Computed values

| Compound | Symmetry | Method | Bulk modulus [GPa] |
|---|---|---|---|
| Mg2PdIn | P4/mmm, no. 123 | PET-OMat-S (machine-learned potential) | 62 |
| TaNb2W2Ti | Cmmm | PBEsol | 205 |
| K2CdBr4 | C2/m, no. 12 | vdW-DF2 | 17 |
| Cs4BeAs2 | R-3m, no. 166 | HSE06 | 13 |
| CsClF | I4/mmm, no. 139 | SevenNet-0 (machine-learned potential) | 14 |
| InGa4Al3N8 | R3m, no. 160 | PET-OMat-S (machine-learned potential) | 166 |
| Hf2Ti2CN3 | P3m1 | PBEsol | 268 |
| ScAlF6 | Fm-3m, no. 225 | PET-MAD-S 1.6 (machine-learned potential) | 109 |
| Sr2CdO2ClBr | I4mm, no. 107 | PBEsol | 60 |
| TaIr | P4/mmm | PET-OMat-S (machine-learned potential) | 261 |
| WMoVC3 | P-6 | PBEsol | 355 |
| Ag2MgSnCl6 | R3, no. 146 | PBE0 | 38 |